Computed values

bare Ta(110), ordered monolayer of the sulfonic acid C6H6O3S (R-SO3H → RSO3* + ½ H2, R = phenyl), 3.72 molecules per nm², 2 per cell by rev-vdW-DF2 (remark: not checked against measurements) → work function Φ of the uncoated substrate 5.02 eV